According to r2SCAN meta-GGA, HfTi2TaN4 [I4/mmm, #139] has a mass per unit volume of 10.23 g/cm³, a decomposition energy ΔE_d (compound minus competing phases) of 98 meV atom⁻¹, a cohesion energy of 7.05 eV/atom and a D(E_F) of 0.42 per eV per atom.
According to r2SCAN meta-GGA, TaPt2 [Immm, #71] has a mass per unit volume of 20.01 g/cm³, a decomposition energy ΔE_d (compound minus competing phases) of 17 meV atom⁻¹, a cohesion energy of 7.24 eV/atom and a D(E_F) of 0.50 per eV per atom.
At the r2SCAN meta-GGA level, Cs2LuGaO4 [Cc, #9] shows a mass per unit volume of 5.61 g/cm³, a decomposition energy ΔE_d (compound minus competing phases) of 40 meV atom⁻¹ and a cohesion energy of 4.90 eV/atom.
At the r2SCAN+rVV10 level, LiZnTiWO6 [R3, #146] shows a mass per unit volume of 6.49 g/cm³, a cohesion energy of 5.84 eV/atom and a D(E_F) of 0.266 per eV per atom.
According to r2SCAN meta-GGA, Hf2RhPt [Cmcm, #63] has a mass per unit volume of 15.06 g/cm³, a decomposition energy ΔE_d (compound minus competing phases) of 23 meV atom⁻¹, a cohesion energy of 7.06 eV/atom and a D(E_F) of 0.43 per eV per atom.
According to r2SCAN+rVV10, Sc4OsCl4 [C2/c, #15] has a mass per unit volume of 4.38 g/cm³, a decomposition energy ΔE_d (compound minus competing phases) of -79 meV atom⁻¹ and a cohesion energy of 5.15 eV/atom.
According to optB86b-vdW, RuPoSe [Pca21, #29] has a mass per unit volume of 10.15 g/cm³ and a decomposition energy ΔE_d (compound minus competing phases) of 60 meV atom⁻¹.
At the r2SCAN meta-GGA level, ReFeB [Pnma, #62] shows a mass per unit volume of 13.56 g/cm³, a decomposition energy ΔE_d (compound minus competing phases) of 55 meV atom⁻¹, a cohesion energy of 6.34 eV/atom and a D(E_F) of 0.44 per eV per atom.
At the r2SCAN meta-GGA level, Mg2Ti3C2O3 [R-3m, #166] shows a mass per unit volume of 4.43 g/cm³, a cohesion energy of 6.24 eV/atom and a D(E_F) of 0.213 per eV per atom.
According to r2SCAN+rVV10, Bi2OI4 [P-1] has a mass per unit volume of 6.02 g/cm³, a decomposition energy ΔE_d (compound minus competing phases) of 109 meV atom⁻¹ and a cohesion energy of 2.62 eV/atom.
According to r2SCAN meta-GGA, double perovskite Sr2YIrO6 [P21/c, #14] has a mass per unit volume of 6.68 g/cm³, a decomposition energy ΔE_d (compound minus competing phases) of -20 meV atom⁻¹, a cohesion energy of 5.79 eV/atom and a D(E_F) of 0.32 per eV per atom.
According to r2SCAN meta-GGA, Cu24MgAl7S32 [Cmm2, #35] has a mass per unit volume of 3.99 g/cm³, a decomposition energy ΔE_d (compound minus competing phases) of 8 meV atom⁻¹, a cohesion energy of 3.99 eV/atom and a D(E_F) of 0.59 per eV per atom.
According to r2SCAN+rVV10, SrNd2Te4 [P2/m, #10] has a mass per unit volume of 5.48 g/cm³ and a decomposition energy ΔE_d (compound minus competing phases) of 55 meV atom⁻¹.
At the r2SCAN meta-GGA level, LuBiTeO6 [P212121] shows a mass per unit volume of 8.36 g/cm³ and a cohesion energy of 4.86 eV/atom.
At the r2SCAN meta-GGA level, Sr3Hf2O7 [Cmc21, #36] shows a mass per unit volume of 6.95 g/cm³, a decomposition energy ΔE_d (compound minus competing phases) of 6 meV atom⁻¹ and a cohesion energy of 6.70 eV/atom.
At the r2SCAN+rVV10 level, BaPdF4 [I4/mcm, #140] shows a mass per unit volume of 5.19 g/cm³, a decomposition energy ΔE_d (compound minus competing phases) of 11 meV atom⁻¹ and a cohesion energy of 4.51 eV/atom. In experiments on BaPdF4 (KBrF4 type, I4/mcm), the density is 5.17 g/cm³ (pycnometry).
At the DFT (PBEsol) level, NaAgZn4Sc2O8 [R-3m, #166] shows a mass per unit volume of 5.20 g/cm³ and a decomposition energy ΔE_d (compound minus competing phases) of 10 meV atom⁻¹.
According to r2SCAN+rVV10, Mg3Sb2 [P213] has a mass per unit volume of 3.60 g/cm³ and a decomposition energy ΔE_d (compound minus competing phases) of 64 meV atom⁻¹. When Mg3Sb2 (hexagonal, P-3m1) is measured, the density is 3.99 g/cm³ (298 K).
At the r2SCAN meta-GGA level, NaYMg2S4 [P-3m1] shows a mass per unit volume of 2.63 g/cm³, a decomposition energy ΔE_d (compound minus competing phases) of 48 meV atom⁻¹ and a cohesion energy of 4.41 eV/atom.
At the r2SCAN meta-GGA level, lithium hydride [P63/mmc, #194] shows a mass per unit volume of 0.71 g/cm³, a decomposition energy ΔE_d (compound minus competing phases) of 23 meV atom⁻¹ and a cohesion energy of 2.40 eV/atom. In experiments on LiH (Fm-3m), the density is 0.77 g/cm³ (293 K, approximate) and the cohesive energy is 112.1 kcal/mol.
At the r2SCAN+U level, Ti2V2O9 [C2/c, #15] shows a mass per unit volume of 4.21 g/cm³ and a decomposition energy ΔE_d (compound minus competing phases) of 43 meV atom⁻¹.
At the r2SCAN meta-GGA level, TlInF6 [Pmn21, #31] shows a mass per unit volume of 7.51 g/cm³, a decomposition energy ΔE_d (compound minus competing phases) of 12 meV atom⁻¹ and a cohesion energy of 3.61 eV/atom.
According to r2SCAN+D4, GeBr2Cl2 [F-43m, #216] has a mass per unit volume of 2.98 g/cm³ and a decomposition energy ΔE_d (compound minus competing phases) of 22 meV atom⁻¹.
According to r2SCAN+rVV10, Sr4Be6AlSi [P-6m2] has a mass per unit volume of 2.87 g/cm³, a decomposition energy ΔE_d (compound minus competing phases) of 380 meV atom⁻¹, a cohesion energy of 3.12 eV/atom and a D(E_F) of 0.40 per eV per atom.
According to r2SCAN+rVV10, sulvanite-type copper tantalum selenide [P-43m, #215] has a mass per unit volume of 6.45 g/cm³, a decomposition energy ΔE_d (compound minus competing phases) of -67 meV atom⁻¹ and a cohesion energy of 4.51 eV/atom.
At the r2SCAN+rVV10 level, Rb2LiYCl6 [Fm-3m, #225] shows a mass per unit volume of 2.96 g/cm³, a decomposition energy ΔE_d (compound minus competing phases) of 2 meV atom⁻¹ and a cohesion energy of 4.03 eV/atom.
At the r2SCAN+U level, MgTiO2 [C2/m, #12] shows a mass per unit volume of 4.39 g/cm³ and a decomposition energy ΔE_d (compound minus competing phases) of 91 meV atom⁻¹.
According to r2SCAN+rVV10, KInBi [P4/nmm, #129] has a mass per unit volume of 5.38 g/cm³, a decomposition energy ΔE_d (compound minus competing phases) of 57 meV atom⁻¹, a cohesion energy of 2.40 eV/atom and a D(E_F) of 0.28 per eV per atom.
According to r2SCAN+rVV10, Ta9As [P4/nmm, #129] has a mass per unit volume of 15.89 g/cm³, a decomposition energy ΔE_d (compound minus competing phases) of 51 meV atom⁻¹, a cohesion energy of 7.93 eV/atom and a D(E_F) of 1.01 per eV per atom.
At the r2SCAN meta-GGA level, Mg2Ni9Ga8 [R-3m] shows a mass per unit volume of 7.44 g/cm³, a decomposition energy ΔE_d (compound minus competing phases) of -3 meV atom⁻¹, a cohesion energy of 3.96 eV/atom and a D(E_F) of 0.38 per eV per atom.
According to r2SCAN meta-GGA, In3S4 [C2/m, #12] has a mass per unit volume of 4.92 g/cm³, a decomposition energy ΔE_d (compound minus competing phases) of 51 meV atom⁻¹, a cohesion energy of 3.40 eV/atom and a D(E_F) of 0.17 per eV per atom.
At the r2SCAN+rVV10 level, MgZn2As2 [P-3m1, #164] shows a mass per unit volume of 5.39 g/cm³, a decomposition energy ΔE_d (compound minus competing phases) of -29 meV atom⁻¹ and a cohesion energy of 2.69 eV/atom.